First-principles data

HISS gives an Al(As) center in cubic aluminum arsenide (total magnetic moment 3 μB for q = +1 and 2 μB for q = 0) (remark: such values missed their lab check) an Eem for electron capture at q = +1 (vertical, if radiative) of 1.08 eV, a vertical optical transition energy for electron ionization at q = 0 of 1.76 eV, a vertical luminescence energy for valence-band hole capture, initial defect charge 0 of 0.61 eV and a vertical absorption energy for exciting a valence band electron to the defect at charge +1 of 1.30 eV.
DD-r²SCAN gives interstitial Ru in 4H-SiC in P63mc (net spin 1 μB at charge +1 and 0 μB at charge 0, in a metastable form at charge +1) (remark: one charge is never the lowest (negative U); such values missed their lab check) an Eem for electron capture at q = +1 (vertical, if radiative) of 1.34 eV, a vertical optical transition energy for electron ionization at q = 0 of 2.26 eV, a vertical luminescence energy for valence-band hole capture, initial defect charge 0 of 1.24 eV and a vertical absorption energy for exciting a valence band electron to the defect at charge +1 of 2.16 eV.
HISS predicts that Pb on Ga's site in β-Ga2O3 in C2/m (on the Ga site with 6 O neighbours at a mean 2.00 Å, net spin 1 μB at charge 0 and 0 μB at charge -1) (remark: one charge is never the lowest (negative U); such values missed their lab check) has an Eem for electron capture at q = 0 (vertical, if radiative) of 0.22 eV and a vertical optical transition energy for electron ionization at q = -1 of 2.67 eV.
HISS gives the Ba(Hf)–Ta(Hf) center in monoclinic hafnium oxide (spin magnetic moments of 1 and 0 μB in charge states 0 and -1, respectively, metastable in charge state -1) (remark: one charge is never the lowest (negative U); such values missed their lab check) an Eem for electron capture at q = 0 (vertical, if radiative) of 2.93 eV and a vertical optical transition energy for electron ionization at q = -1 of 6.12 eV.
DD-r²SCAN gives an O(i) center in HZO in Pc (total magnetic moment 1 μB for q = +1 and 0 μB for q = 0) (remark: one charge is never the lowest (negative U); such values missed their lab check) an Eem for electron capture at q = +1 (vertical, if radiative) of 3.83 eV and a vertical optical transition energy for electron ionization at q = 0 of 6.31 eV.
DFT (r2SCAN) predicts that a Re(Al) center in w-aluminum nitride (total magnetic moment 0 μB for q = +4 and 1 μB for q = +3) (remark: an unsure charge correction; one charge would lose its carrier to a band; such energies were too low in their lab check) has an Eem for electron capture at q = +4 (vertical, if radiative) of 4.53 eV and a vertical absorption energy for exciting a valence band electron to the defect at charge +4 of 0.38 eV.
hybrid DFT (HSE06) gives a H(i) center in 2H-molybdenum disulfide in P63/mmc (total magnetic moment 0 μB for q = +1 and 1 μB for q = 0) (remark: such energies were too low in their lab check) an Eem for electron capture at q = +1 (vertical, if radiative) of 0.10 eV, a vertical optical transition energy for electron ionization at q = 0 of 1.15 eV, a vertical luminescence energy for valence-band hole capture, initial defect charge 0 of 0.18 eV and a vertical absorption energy for exciting a valence band electron to the defect at charge +1 of 1.24 eV.
hybrid DFT (HSE06) predicts that the Al(Si)–H(i) center in beta-silicon nitride (total magnetic moment 1 μB for q = -1 and 0 μB for q = -2) (remark: one charge is never the lowest (negative U); it has rearranged away from the named sites; the pair isn't bound at some charges; such energies were too low in their lab check) has an Eem for electron capture at q = -1 (vertical, if radiative) of 0.86 eV, a vertical optical transition energy for electron ionization at q = -2 of 4.65 eV, a vertical luminescence energy for valence-band hole capture, initial defect charge -2 of 1.12 eV and a vertical absorption energy for exciting a valence band electron to the defect at charge -1 of 4.90 eV.
HISS predicts that the Li(Ga)–Mg(Ga) center in alpha-gallium nitride (total magnetic moment 1 μB for q = -2 and 0 μB for q = -3) (remark: the pair isn't bound at some charges; such values missed their lab check) has an Eem for electron capture at q = -2 (vertical, if radiative) of 0.73 eV, a vertical optical transition energy for electron ionization at q = -3 of 2.44 eV, a vertical luminescence energy for valence-band hole capture, initial defect charge -3 of 1.62 eV and a vertical absorption energy for exciting a valence band electron to the defect at charge -2 of 3.33 eV.
DFT (r2SCAN) predicts that a Tc(Ti) center in tetragonal strontium titanate (total magnetic moment 1 μB for q = +2 and 2 μB for q = +1) (remark: depends on the cell's size; may include a distortion of the host itself; such energies were too low in their lab check) has an Eem for electron capture at q = +2 (vertical, if radiative) of 0.50 eV, a vertical optical transition energy for electron ionization at q = +1 of 2.02 eV, a vertical luminescence energy for valence-band hole capture, initial defect charge +1 of 0.29 eV and a vertical absorption energy for exciting a valence band electron to the defect at charge +2 of 1.81 eV.
hybrid DFT (HSE06) gives a V(Ga) center in zinc blende gallium antimonide in F-43m (total magnetic moment 2 μB for q = -1 and 1 μB for q = -2) (remark: the spin is unsure; such energies were too low in their lab check) an Eem for electron capture at q = -1 (vertical, if radiative) of 0.39 eV, a vertical optical transition energy for electron ionization at q = -2 of 0.52 eV, a vertical luminescence energy for valence-band hole capture, initial defect charge -2 of 0.24 eV and a vertical absorption energy for exciting a valence band electron to the defect at charge -1 of 0.38 eV.
HISS predicts that Re on Sn's site in rutile SnO2 (net spin 0 μB at charge +3 and 1 μB at charge +2) (remark: such values missed their lab check) has an Eem for electron capture at q = +3 (vertical, if radiative) of 2.24 eV and a vertical absorption energy for exciting a valence band electron to the defect at charge +3 of 1.81 eV.